## 4H-silicon carbide, La at the C position (La_C), 4H structure, La displaced from the hexagonal carbon site on relaxation, defect charge +3, 1×10²⁰ defects per cm³, excluding scattering by free carriers
r²SCAN + T-matrix and Boltzmann transport results
remark: this method missed its lab check on dopants that give free carriers; the defect's scattering is probably a little low
mean phonon scattering rate at 2 THz due solely to defect-induced IFC changes: 0.81 ns⁻¹
mean phonon scattering rate at 3 THz due solely to defect-induced IFC changes: 5.9 ns⁻¹
mean phonon scattering rate at 4 THz due solely to defect-induced IFC changes: 49 ns⁻¹
mean phonon scattering rate at 6 THz due solely to defect-induced IFC changes: 200 ns⁻¹
mean phonon scattering rate at 8 THz due solely to defect-induced IFC changes: 230 ns⁻¹
mean phonon scattering rate at 12 THz due solely to defect-induced IFC changes: 200 ns⁻¹

## 2H-molybdenum disulfide in No. 194, Cl–N complex (Cl_S–N_S), 2H polytype, at the measured lattice, charge -1, Cs symmetry, local vibrational mode: the 2nd highest of 4
DFT (r2SCAN) results
fraction of the mode's kinetic energy localized on the defect's N atom: 0.92
kinetic energy fraction of the mode localized on the larger contributor of the 2 Mo neighbors at 2.00 Å from the defect N: 0.03
lower of the kinetic energy distribution (KED) fractions for the 2 molybdenum atoms 2.00 Å from the defect's nitrogen: 0.02
vibration angle of the defect's N atom with respect to the c-axis: 88 degrees

## rutile tin dioxide in No. 136, Hg at the Sn position (Hg_Sn), charge 0, spin 1, about D2h symmetry, nucleus: Sn with 6 O at 2.04 to 2.07 Å, 3.75 Å from the atom with the most spin, mean of 4 alike
PBEsol on HSE06 geometries results
Voronoi spin population of the atom: 0.002 electrons

## zinc-blende gallium phosphide in No. 216, Mg–H complex (Mg_Ga–H_i), charge -1, spin 1/2, about Cs symmetry, nucleus: Ga with 4 P at 2.35 to 2.36 Å, 3.87 Å from the atom with the most spin
PBEsol on HSE06 geometries results
remark: this charge is never the stable one
Voronoi spin population of the atom: 0.026 electrons

## a single Ti adatom on Mg(0001)
DFT (PBEsol) results
remark: the same calculation in r2SCAN+rVV10 missed its lab check on metal adatoms
E_ad, free-atom reference (negative for exothermic adsorption): -2.535 eV

## indium zinc oxide (amorphous, 1 In per 1 Zn), O atom (bonded to 1 In and 3 Zn; 2.81 Å from the defect) at an O vacancy with one H 4.1 Å away (charge -1; as H on metal; the missing O was bonded to 2 In and 2 Zn; the metals nearest to the vacant site are Zn at 1.6 Å, In at 1.8 Å, In at 2.5 Å, In at 3.1 Å and Zn at 3.3 Å)
LAK on r²SCAN geometries results
remark: such values missed their lab check; a learned potential made the glass; metals trap two of the electrons, and in HSE06 such forms are almost never as stable as charge +1
C_Q(¹⁷O): 1.87 MHz

## C2H5* on Ir(111) at an acac precoverage of 3.1 nm⁻², 1.61 nm² cell, acac: acetylacetonate
rev-vdW-DF2 results
remark: the layer rearranges into a higher form than its reference, and a lower one may exist; the layer has a lower arrangement that the search missed; the search may have missed a lower arrangement of the layer
Bader net charge Q_ads: -0.14 e
ΔΦ_ads: 0.05 eV
maximum harmonic vibrational wavenumber of the adsorbate: 3087 cm⁻¹

## AlN(10-10) passivated with one OH group per top-layer Al and one H atom per top-layer N, reaction O-H* + TiCl4 → O-TiCl3* + HCl (first ligand exchange), simulation cell of area 0.93 nm²
HSE06-D3(BJ)//r²SCAN+rVV10 results
remark: not checked against measurements
adsorption energy E_ads of the reactant (negative = exothermic): -1.89 eV
reaction energy ΔE at the best site sampled, with reactants and products at infinite separation: -1.11 eV

## a-Si2N2O (1.7 NH2 nm⁻², 3.4 OH nm⁻², 3.4 NH nm⁻²), etch step (*NH)(*O)Si(OH)2 + H2O(g) + H2O(g) → (*NH)Si(OH)3 + *OH + H2O(g) (H2O breaking the Si-O back bond, with a second H2O as the proton's relay; once the site has reacted with 1 H2O), Si center with bond distances of 1.62, 1.63 and 1.66 Å to O and 1.71 Å to N before reaction, 1.66 Å bond cleaved, 1.18 nm² simulation cell
r²SCAN+rVV10 results
remark: not checked against measurements; its edge-sharing tetrahedra may be unusually reactive; one patch of a glass that a learned potential made; one site of one small amorphous model; the surface is metastable, as it has a lower form
ΔE (separated reactants → separated products): 0.33 eV
reaction energy before product desorption (relative to isolated reactants): -0.36 eV

## H_i near the a-HfO2/a-SiO2 interface, d = 4.0 Å from interface 1 into a-HfO2, bonding: 1 O (q = +2), 3 Hf (q = -1)
TASK results
remark: one site in one model; a metastable level in HSE06; the H stays a proton, with its electrons on the stack's own atoms; its depth differs with its charge; the same calculation in HSE06 missed its lab check
0/-1 CTL referenced to the VBM of amorphous HfO2: 1.60 eV

## (110) face of bare tungsten, ordered monolayer of the carboxylic acid C12H22O2 (R-COOH → RCOO* + ½ H2, R = undec-10-enyl), 4.04 × 10¹⁴ molecules/cm², 2 per cell
rev-vdW-DF2 results
remark: not checked against measurements
work function of the unfunctionalized surface: 5.12 eV

## one Cu adatom on 0.25 ML O/Rh(111)
DFT (PBEsol) results
remark: the same calculation in r2SCAN+rVV10 missed its lab check on metal adatoms; the added element's arrangement is assumed
E_ad, free-atom reference (negative for exothermic adsorption): -3.217 eV

## Si-Si bond cleavage in Si(SiH3)(OH)2-SiH3 (a cluster model of silicon) by HF2⁻ in aqueous solution, +1 explicit H2O, [etchant] = 1 M, associative route
DLPNO-CCSD(T)/CBS//B3LYP-D4 plus ωB97M-V/SMD solvation results
remark: this method missed its lab check; with so few waters the separated reactants lie too high, so the etchant seems too reactive
ΔG(separated reactants → reactant complex) at 25 °C: 8.9 kJ mol⁻¹
free energy of intermediate 1 (adduct) at 25 °C with respect to the separated reactants: 28.2 kJ mol⁻¹
G_rel of the second TS (Si–Si bond rupture, 25 °C, zero at the isolated reactants): 57.2 kJ mol⁻¹
Gibbs free energy change at 25 °C from the separated reactants to the second intermediate, with the bond broken and a new group bonded to the central atom: 36.1 kJ mol⁻¹
free energy of the third transition state (2 hydrogen transfers) relative to the isolated reactants at 25 °C: 41.1 kJ mol⁻¹
G_rel of the product complex (25 °C, reference: infinitely separated reactants): -101.6 kJ mol⁻¹

## substitutional F at the O site in low-density amorphous InGaZnO4 (ρ = 4.75 g/cm³), O site originally coordinated by Zn (2.06 Å) and two In (2.07 and 2.09 Å)
HSE06 (relaxed in HSE06) results
remark: a learned potential made the glass; not checked against measurements; one site in one model
Fermi level, counted upwards from the conduction band minimum, at which the ion takes two electrons and parts into a neutral O vacancy and a distant ion (charge +1): -0.38 eV

## activated complex in the gas-phase protolytic reaction between RuF5 and H2O2 that yields Ru(OOH)F4 and HF, multiplicity 4
ωB97X-V results
incipient H–F bond distance: 0.96 angstrom
forming-bond H-F Mayer BO: 0.87

## gallium zinc oxide (amorphous, 1 Ga per 1 Zn), O atom (bonded to 3 Ga; 3.37 Å from the defect) at an O vacancy (charge +2; the missing O was bonded to 2 Ga and 1 Zn; nearest metals Ga at 3.0 Å, Zn at 3.0 Å, Ga at 3.0 Å, Ga at 3.0 Å and Ga at 3.7 Å)
DFT (r2SCAN) results
remark: such values missed their lab check; a learned potential made the glass; includes a lasting rearrangement of the glass
C_Q(¹⁷O): 5.65 MHz
asymmetry parameter η of the electric field gradient tensor: 0.41

## polar orthorhombic (Pca21) ZrO2 with V on 12.5% of the cation sites and N on 6.25% of the anion sites, stress-free, one quasi-random Zr28V4O60N4 cell, lowest unconstrained path found for polarization reversal in 32 formula units
HSE06 on r²SCAN+rVV10 geometries results
remark: the polar phase is strongly distorted; a more distorted form of the stress-free polar phase is lower
calculated VBM–CBM gap (at the transition state): 3.3 eV

## HfO2 in Pca21, Mg on Hf's site next to interstitial H, charge 0, spin 1/2, about C1 symmetry, nucleus: H with 1 O at 0.98 Å, 1 Mg at 2.16 Å and 1 Hf at 2.52 Å, part of the defect, 2.99 Å from the atom with the most spin
r²SCAN on HSE06 geometries results
remark: this charge is never the stable one; the electron may be partly the host's own
isotropic component of the ¹H hyperfine tensor: -0.31 MHz
T(¹H) (A∥ = A_iso + 2T): 2.16 MHz
Voronoi spin population of the atom: 0.000 electrons

## Ti-substituted Pbca HfO2 (antipolar orthorhombic), Ti/(all cations) = 6.25%, epitaxially strained to the (001) plane of the polar phase at 0% biaxial strain, in its own lowest-energy orientation, single Hf30Ti2O64 SQS
r²SCAN+rVV10 results
ECN of Ti: 6.5
mean bond length at Ti sites: 2.044 angstrom
ECN of Hf: 6.9
mean bond length at Hf sites: 2.131 angstrom
ECN of O: 3.4
mean bond length at O sites: 2.122 angstrom

## amorphous Ga-Zn oxide (Ga:Zn = 1:2), Zn atom (bonded to 5 O; 3.93 Å from the defect) at an O vacancy (charge 0; the missing O was bonded to 1 Ga and 2 Zn; nearest metals Ga at 1.5 Å, Zn at 1.5 Å, Zn at 1.9 Å, Ga at 3.0 Å and Zn at 3.3 Å)
LAK on r²SCAN geometries results
remark: such values missed their lab check; a learned potential made the glass
⁶⁷Zn quadrupolar coupling constant C_Q: 28.6 MHz

## clean (2×2)-reconstructed InAs(111)B surface, reaction H2O(g) → OH* + H* (dissociative adsorption) at two atoms of one trimer (bare As and bare As), surface supercell of 1.92 nm²
r²SCAN+rVV10 results
O-As internuclear distance across the new bond in the optimized product structure: 1.80 angstrom
H-As internuclear distance across the new bond in the optimized product structure: 1.52 angstrom

## reaction Hf(cyclo[CCHCHCHCH])CpCl2* → HfCpCl2* + cyclo[CCHCHCHCH]* on Hf/N-terminated HfN(100)
rev-vdW-DF2 results
remark: this method missed its lab check; the saddle is mainly another motion than the bond's breaking
activation barrier relative to the adsorbed reactant: 1.29 eV

## molybdenum monocarbide in No. 187, interstitial Pd (Pd_i) diffusion
PBEsol on r²SCAN geometries results
remark: not checked against measurements
barrier to migration parallel to the (001) plane: 1.72 eV
3D migration barrier: 3.37 eV
dissolution energy of Pd at the rate-limiting saddle point (reference: bulk palladium): 11.03 eV
energy of the true interstitial relative to the lowest-energy configuration, in which it occupies a host site: 1.17 eV
E_m for the direct interstitial mechanism, solute never residing on a host site: 2.62 eV

## SiF4 on bare La2O3(0001) in its hexagonal polymorph, 0.83 intact molecules per nm²
rev-vdW-DF2//r²SCAN+rVV10 results
remark: not checked against measurements
adsorption energy E_ads (negative = exothermic): -1.59 eV

## aluminum in No. 225, interstitial He (He_i) diffusion, p(He) = 1 bar, dilute-solution approximation, compound formation neglected
RPBE + harmonic transition-state theory on rescaled r²SCAN geometries and vibrations results
remark: not checked against measurements; rough, as the barrier is comparable to kT
log10 P (permeability in atoms/m/s, T = 100 °C): -34.0
log10 P (permeability in atoms/m/s, T = 400 °C): -11.3
log10 P (permeability in atoms/m/s, T = 800 °C): -0.8

## Sb-for-Si substitution at the CSL interface of tetragonal MoSi2(110) and WC-type TaN(0001) (Ta-terminated), A = 0.71 nm² per solute, coincidence lattice of 4:9 surface meshes, azimuthal rotation 0.1°, TaN strained by 2.8% and 2.5%
RPBE results
remark: the same calculation in r2SCAN missed its lab check; an idealized interface, with no sites tried inside the TaN; the conductor would break within itself first
Rice-Wang embrittlement energy per solute atom, signed negative for embrittlers and positive for cohesion enhancers, solute ending up on the MoSi2 fracture surface: -2.23 eV

## monoclinic zirconia, Mg at the Zr position (Mg_Zr), defect charge 0, C1 point symmetry
DFT (r2SCAN) results
mean separation of the defect's magnesium atom from 4 neighbouring oxygen atoms: 2.073 angstrom
d(O–O) at the defect: 1.488 angstrom
total spin moment m_spin: 0 μB

## clean (110)-oriented InAs surface, neutral Sn atom on In's site, surface supercell of 1.57 nm²
HSE06-D3(BJ)//r²SCAN+rVV10 results
remark: r2SCAN+rVV10 missed its lab check; may include the trapping of the dopant's carrier
segregation energy from the 6th layer to the outermost layer, negative when segregation is favoured: -0.72 eV
total-energy difference E_2nd layer − E_6th layer: -0.16 eV
segregation energy from the 6th to the 3rd atomic layer, negative if favorable: -0.07 eV
segregation energy to the 4th atomic layer from the 6th (negative = energetically favored): -0.01 eV

## In-Ga-Zn oxide (amorphous, 5:1:3 metal atomic ratio), metal with a share of the trapped electrons at interstitial H (charge -1; with two electrons trapped on metals)
r²SCAN ΔSCF results
remark: not checked against measurements; a learned potential made the glass; most sites may ionize in a larger cell; some sites aren't minima in HSE06; most sites include a lasting rearrangement of the glass; most sites are probably less stable than at charge +1
1σ scatter in ΔE_B(In 3d) over 32 sites where the atom is In: 0.27 eV

## (111) face of bare platinum, ordered monolayer of the phosphonic acid C6H7O3P (R-PO(OH)2 → RPO3* + H2, R = phenyl), 3.75 × 10¹⁴ molecules/cm², 1 per cell
rev-vdW-DF2 results
number of adsorbate–surface bonds averaged over the molecules: 3 per molecule
average length of the bonds between the molecule's oxygen and surface platinum: 2.08 angstrom

## SiH2Cl2* → SiHCl2* + H* on Si-terminated IrSi(011) (b < a < c) with 8.9 Cl nm⁻² preadsorbed, A = 1.57 nm²
optB88-vdW//rev-vdW-DF2 results
remark: the same calculation in rev-vdW-DF2 missed its lab check on clean surfaces' barriers
activation barrier relative to the adsorbed reactant: 1.13 eV
transition-state energy referenced to the vapor-phase reactant: 0.70 eV
coverage-induced shift of the transition-state energy from its clean-surface value, both relative to the gas phase: 1.09 eV

## the reaction Ni(acac)2* → Ni(acac)* + acac* on Ni/Si-terminated NiSi(010) (axes b < a < c), acac: acetylacetonate
harmonic transition-state theory on rev-vdW-DF2 results
remark: this method missed its lab check on barriers; the surface itself rearranges; the barrier may be far too high, as the path may not begin at the reactant's lowest pose
log₁₀ of the forward rate constant k_f (s⁻¹) at 200 °C: 8.5
log₁₀ of the forward rate constant k_f (s⁻¹) at 300 °C: 9.5
log₁₀ of the forward rate constant k_f (s⁻¹) at 400 °C: 10.2
common logarithm of the rate constant of the back reaction in s⁻¹ per site, at 300 °C and unit coverages: 0.1
log10 of the fraction of gas-phase collisions with the surface that lead to reaction at 300 °C: 0.0